tetragonal PdRhTi<sub>4</sub> (space group P4/mmm), -3% biaxial strain parallel to (001), zero out-of-plane strain
functional: AM05
D(E) averaged from about 0.2 eV below to about 0.2 eV above E<sub>F</sub>: 0.637 states/eV per atom
strain energy: 33.87 meV per atom
mean biaxial stress (tension positive): -12.85 GPa

hexagonal Zn<sub>3</sub>Rh<sub>2</sub>La (space group P6/mmm), +2% strain along [1-100], no Poisson relaxation
functional: HISS
D(E) averaged from about 0.2 eV below to about 0.2 eV above E<sub>F</sub>: 0.476 states/eV per atom
strain energy: 2.837 meV per atom
σ (uniaxial, tension positive): 2.639 GPa